Computed values

- monoclinic UFeGe in P21/m: r²SCAN electrons per atom (filled shells, U 6d) 3.0, band centre from the Fermi level (filled shells, U 6d) -3.01 eV, electrons per atom (filled shells, U 5f) 2.9, band centre from the Fermi level (filled shells, U 5f) -1.06 eV, electrons per atom (filled shells, Fe 3d) 6.8, band centre from the Fermi level (filled shells, Fe 3d) -2.38 eV
- Zr5IrCu4 in P4/mmm: r²SCAN electrons per atom (filled shells, Zr 4d) 3.2, band centre from the Fermi level (filled shells, Zr 4d) -2.25 eV, electrons per atom (filled shells, Ir 5d) 8.0, band centre from the Fermi level (filled shells, Ir 5d) -3.43 eV, electrons per atom (filled shells, Cu 3d) 9.6, band centre from the Fermi level (filled shells, Cu 3d) -3.35 eV
- AuScSnSeS2 in No. 63: r²SCAN electrons per atom (filled shells, Au 5d) 9.5, band centre from the valence band top (filled shells, Au 5d) -4.46 eV, electrons per atom (filled shells, Sc 3d) 1.6, electrons per atom (filled shells, Sn 5s) 1.8, band centre from the valence band top (filled shells, Sn 5s) -6.34 eV, electrons per atom (filled shells, Sn 5p) 1.8
- Ti8CrSb2 (titanium chromium antimonide) in No. 71: r²SCAN electrons per atom (filled shells, Sb 5p) 3.9, band centre from the Fermi level (filled shells, Sb 5p) -4.27 eV
- Ag6InSb in P4/mmm: r²SCAN electrons per atom (filled shells, Sb 5s) 1.8, band centre from the Fermi level (filled shells, Sb 5s) -9.40 eV, electrons per atom (filled shells, Sb 5p) 3.9, band centre from the Fermi level (filled shells, Sb 5p) -3.37 eV
- Mg-Rh-In compound Mg2RhIn in No. 119: r²SCAN electrons per atom (filled shells, Rh 4d) 8.8, band centre from the Fermi level (filled shells, Rh 4d) -2.07 eV, electrons per atom (filled shells, In 5s) 1.4, band centre from the Fermi level (filled shells, In 5s) -6.32 eV, electrons per atom (filled shells, In 5p) 3.1, band centre from the Fermi level (filled shells, In 5p) -2.94 eV
- Ba12PtAg6 in R-3: r²SCAN electrons per atom (filled shells, Ba 5p) 6.0, band centre from the Fermi level (filled shells, Ba 5p) -14.69 eV, electrons per atom (filled shells, Pt 5d) 9.5, band centre from the Fermi level (filled shells, Pt 5d) -3.41 eV, electrons per atom (filled shells, Ag 4d) 9.9, band centre from the Fermi level (filled shells, Ag 4d) -5.12 eV
- Rh-Cu compound RhCu2 in No. 8: r²SCAN electrons per atom (filled shells, Rh 4d) 8.4, band centre from the Fermi level (filled shells, Rh 4d) -2.63 eV, electrons per atom (filled shells, Cu 3d) 9.8, band centre from the Fermi level (filled shells, Cu 3d) -2.62 eV
- Cs2WCl2F4 in No. 12: r2SCAN+U+rVV10 electrons per atom (filled shells, Cs 5p) 6.0, band centre from the valence band top (filled shells, Cs 5p) -7.26 eV, electrons per atom (filled shells, W 5d) 3.5, band centre from the valence band top (filled shells, W 5d) -3.69 eV, electrons per atom (filled shells, Cl 3p) 5.6, band centre from the valence band top (filled shells, Cl 3p) -2.67 eV
- Mn2RuTe6 in P-31m: r2SCAN+rVV10 electrons per atom (filled shells, Te 5p) 4.3, band centre from the Fermi level (filled shells, Te 5p) -3.06 eV
- Zn-In-Ga compound ZnInGa3 in No. 107: r²SCAN electrons per atom (filled shells, Ga 4s) 1.2, band centre from the Fermi level (filled shells, Ga 4s) -6.07 eV, electrons per atom (filled shells, Ga 4p) 2.2, band centre from the Fermi level (filled shells, Ga 4p) -3.95 eV
- Y-In-Ga compound Y2InGa3 in No. 69: r²SCAN electrons per atom (filled shells, Ga 4s) 1.0, band centre from the Fermi level (filled shells, Ga 4s) -7.25 eV, electrons per atom (filled shells, Ga 4p) 2.4, band centre from the Fermi level (filled shells, Ga 4p) -2.87 eV
- NH4AgMoSe4 in No. 1: r2SCAN+rVV10 electrons per atom (filled shells, H 1s) 0.4, band centre from the valence band top (filled shells, H 1s) -9.69 eV, electrons per atom (filled shells, Se 4p) 4.5, band centre from the valence band top (filled shells, Se 4p) -2.42 eV
- MgHfTeO6 in P-31c: r²SCAN electrons per atom (filled shells, O 2p) 5.0, band centre from the valence band top (filled shells, O 2p) -2.20 eV
- Zr-Co-Ir-Cu compound Zr8Co2IrCu in No. 21: r²SCAN electrons per atom (filled shells, Zr 4d) 3.1, band centre from the Fermi level (filled shells, Zr 4d) -1.65 eV, electrons per atom (filled shells, Co 3d) 7.8, band centre from the Fermi level (filled shells, Co 3d) -1.99 eV, electrons per atom (filled shells, Ir 5d) 7.9, band centre from the Fermi level (filled shells, Ir 5d) -3.56 eV
- Ba3PdAs2 in Pnma: r2SCAN+rVV10 electrons per atom (filled shells, As 4p) 4.7, band centre from the valence band top (filled shells, As 4p) -1.74 eV